First-principles data

Formula & Case & Method & Remark & Fermi level above the amorphous Hf0.5Zr0.5O2 VBM at which charge states +2 and +1 have equal formation energy [eV] & Trap level (+2/+1) below EC of a-Hf0.5Zr0.5O2 [eV] & Fermi level above the amorphous SiO2 VBM at which charge states +2 and +1 have equal formation energy [eV] & Trap level (+2/+1) below EC of a-SiO2 [eV] \\
\hline
near-interface oxygen vacancy in a-Hf0.5Zr0.5O2/a-SiO2 & z = 5.6 Å into a-Hf0.5Zr0.5O2 (z = 0 at interface 1), bonding neighbors: 3 Zr & HSE06 hybrid DFT & one site in one model; not converged with the cell's size; a lower structure may be missing; this method missed its lab check & 4.12 & 1.19 & 4.80 & 2.67 \\